Crystal	Space group	System	Method	Remark	Result
BrCl₂ISr₂	R3m	+2.4% biaxial strain in the (0001) plane	PBE	-	hole mass (harmonic mean over directions) 1.642 m_e; energy relative to the unstrained cell 2.632 meV/atom; mean in-plane stress, positive in tension 0.533 GPa
SeTe₇W₄	P3m1	-2% uniaxial strain along [1-100]	revTPSS	doubtful	hole mass (harmonic mean over directions) 0.627 m_e
LiS₃Sb	R3c	-	vdW-DF-cx	-	hole mass (harmonic mean over directions) 0.785 m_e
Mo₄S₃Se₅	Cm	-	LAK	-	hole mass (harmonic mean over directions) 0.843 m_e
AsGa₄P₃	Cm	+1.5% uniaxial strain along [010]	PBEsol	-	hole mass (harmonic mean over directions) 0.168 m_e
O₆SnSr₂Ti	P4/m	-	PW91	-	hole mass (harmonic mean over directions) 1.148 m_e
CuGaSTe	I212121	-1.6% biaxial strain in the (010) plane	PBE	doubtful: the gap is so narrow that the bands may be inverted	hole mass (harmonic mean over directions) 0.116 m_e
MgZnSSe	P3m1	+3% biaxial strain in the (0001) plane, other dimensions held	PBE	-	hole mass (harmonic mean over directions) 0.504 m_e; energy relative to the unstrained cell 14.60 meV/atom; mean in-plane stress, positive in tension 3.238 GPa